Simulation summary

According to WC, an Al1 As3 Ga2(11-20) slab in No. 156 (10.0 Å thick) (remark: doubtful: it includes the strain energy of another functional's geometry) has a surface energy σ of 0.77 J/m^2.
At the r2SCAN+rVV10 level, a vanadium-on-Cd substitution in Cd2 Se1 Te1 in No. 115 (1 in every 16 substituted) shows a net magnetic moment of the simulation cell (spin only) of 3 Bohr magnetons and a highest spin magnetic moment among all atomic sites of 2.414 Bohr magnetons.
At the PBEsol level, B3 Ga1 Sb4 in No. 215 shows a density of 6.013 g/cm3, an average nearest-neighbor distance of 2.344 Å, a lattice parameter a of 5.459 Å and a mean bond length at the Sb site for 4-fold coordination of 2.367 Å.
According to revTPSS, In substituting for Ti in HfTiO4 in Pmc21 (1 in 4) has a net magnetic moment of the simulation cell (spin only) of 1 Bohr magnetons and a highest spin magnetic moment among all atomic sites of 0.323 Bohr magnetons.
According to vdW-DF, the (010) surface of GaAl3S6 in Cm (5.4 Å film) has a conduction band minimum below the vacuum level of 4.05 eV.
At the PBE level, C2 Hf2 N1 Zr1 in No. 5 shows a calculated VBM–CBM gap of 0.00 eV.
At the HSE06 level, pyrochroite H2MnO2 (remark: not the ground state) shows a net magnetization of 1.00 Bohr magnetons per atom.
According to r2SCAN, a (110) film of MnCoPtNi (about 8 Å thick (on the ordered crystal's own axes), with W for the outermost Mn) has an electronic density of states near the Fermi level (within about 0.2 eV) of 0.716 states/eV per atom, a spin polarisation near the Fermi level of -31.13 % and a highest spin magnetic moment among all atomic sites of 3.349 Bohr magnetons.
According to PBEsol, the (101) surface of SrCu2As2 in I4/mmm (3.9 Å film) has an E_vac − EF of 4.61 eV.
At the WC level, Ag1 Au2 Pt3 in No. 38 shows an electronic density of states near the Fermi level (within about 0.4 eV) of 0.548 states/eV per atom.
At the RPBE+D3 level, a 3C-SiC(110) slab (slab thickness 14.0 Å, H-passivated) shows a conduction band minimum below the vacuum level of 3.30 eV.
According to MACE-MPA-0 (machine-learned potential), Si3GeO8 in P3 (remark: doubtful: the cell and its end members may not have kept one structure) has a SiO2–GeO2 mixing energy (P6322 endmembers as reference) of 4.475 meV per atom.
At the PW91 level, the (001) surface of CoNiSi2 in P21 (8.8 Å film) shows an E_vac − EF of 4.57 eV.
At the PBE0@PBE level, an Al1 Ga1 In2 P4(010) slab in No. 8 (6.1 Å thick) shows a calculated Eg^dir of 2.048 eV.
At the PBEsol level, Al2 B3 In1 N6 in No. 8 shows a conduction-band effective mass of 0.42 m_e.
According to vdW-DF-C09, an alpha-CuV2O6(100) slab (10.0 Å thick) (remark: doubtful: it includes the strain energy of another functional's geometry) has a surface energy σ of 0.84 J/m^2.
At the PBE level, the Hg_Ga defect (next to 1 As and 3 P) in As1 Ga4 P2 Sb1 in No. 156 (with 25% mercury) shows a lattice parameter a of 4.071 Å, a lattice parameter c of 13.83 Å, an average nearest-neighbor distance at the 4-coordinate dopant site of 2.571 Å and a volume change per atom of 4.607 %.
At the PBEsol level, Pb4Hf2TiSnO12 in Imm2 (remark: doubtful: it includes the strain energy of another functional's geometry) shows an enthalpy of formation of -2.23 eV/atom.
At the PBEsol level, a neutral Sn vacancy in CsRbSnCl6 in F-43m (36-atom cell) shows an average displacement of first-nearest-neighbor atoms away from the defect site of -0.168 Å and a maximum displacement of a host atom from its unrelaxed position of 0.848 Å.
According to rev-vdW-DF2, Cr1 Mo1 Te4 in No. 187 has a lattice parameter a of 3.586 Å and a lattice parameter c of 13.68 Å.
According to WC, a zinc-blende SiGe(110) slab in No. 216 (slab thickness 3.9 Å, H-passivated) has an ionization potential of 4.97 eV.
At the LDA level, a Co1 O2 Pt1(11-20) slab in No. 166 (5.6 Å thick) shows an electronic density of states near the Fermi level (within about 0.2 eV) of 0.818 states/eV per atom, a spin polarisation near the Fermi level of -34.71 % and a highest spin magnetic moment among all atomic sites of 1.514 Bohr magnetons.
According to PBE+rVV10L, S1 Se1 W1 in No. 160 has a harmonic average of the effective mass of holes over crystal directions of 0.704 m_e.
At the HSE06@PBE level, a sheet of SnHfO3 in R-3 (2 layers) shows a conduction band minimum below the vacuum level of 2.10 eV.
At the PBEsol level, the (0001) surface of RbMo3Te3 in P63/m (9.1 Å film) shows an average nearest-neighbor distance of 2.793 Å, a height difference between the highest and lowest nuclei in the film of 7.068 Å and a separation of the closest pair of atoms of 2.419 Å.
According to PBEsol, a Br1 Cl4 Na4 Tl1(11-20) slab in No. 166 (6.1 Å thick) has a surface energy σ of 0.30 J/m^2.
According to r2SCAN, V4Fe4Bi3As in P-43m has an enthalpy of formation of 0.20 eV/atom.
At the r2SCAN+D3(BJ) level, the (11-20) surface of NaBa3N in P63/mmc (16.7 Å film) shows an electronic density of states near the Fermi level (within about 0.2 eV) of 0.743 states/eV per atom.
According to PBEsol, a thin (110)-oriented layer of Hf1 Ru1 (thickness of about 11 Å, with substitution of the outermost Hf by Nb) has an E_vac − EF of 4.62 eV.
According to SevenNet-l3i5+D3(BJ) (machine-learned potential), ZrGeSi4N8 in P1 has an enthalpy of formation of -0.94 eV/atom.
At the r2SCAN level, the neutral V_As defect (site 4 of 6) in Al5 As6 Ga1 in No. 8 (36-atom host supercell) shows a calculated largest eigenvalue gap in the neighborhood of the Fermi level of 0.664 eV and a calculated E_LUMO − E_HOMO of 0.000 eV.
According to PBE, C4 Hf1 Mo1 Zr2 in No. 8 has a lattice parameter a of 10.79 Å, a cell length b of 3.248 Å, a lattice parameter c of 5.620 Å, a density of 8.645 g/cm3, an average nearest-neighbor distance of 2.264 Å and a lattice angle β of the conventional cell of 100.0 degrees.